Simulation summary

Q: What does HSE06 hybrid DFT give for wolframite-type scandium orthoniobate (space group P2/c)?
A: The unit-cell edge length a is 4.807 Å, the lattice parameter b is 5.678 Å, the c-axis lattice parameter is 5.082 Å, the calculated density is 4.834 g/cm3, the average nearest-neighbor distance is 1.935 Å and the conventional unit-cell parameter β is 91.17 degrees.

Q: What does r2SCAN meta-GGA give for ZnLi2SiS2Te2 (space group C2)?
A: The calculated energy gap is 2.18 eV.

Q: What does r2SCAN meta-GGA give for ordered Sn0.5Ge0.25Si0.25 (space group Fmm2) (-1% biaxial strain in the (100) plane)?
A: The unit-cell edge length a is 4.271 Å, the lattice parameter b is 10.92 Å, the c-axis lattice parameter is 9.959 Å, the calculated density is 4.836 g/cm3, the average nearest-neighbor distance is 2.539 Å and the shortest center-to-vertex distance in the Si coordination polyhedron is 2.471 Å.

Q: What does DFT (PBEsol) give for ScAl5N6 (space group P3m1) (-1.5% biaxial strain in the (0001) plane)?
A: The elastic strain energy is 6.282 meV/atom and the mean biaxial stress (tension positive) is -6.091 GPa.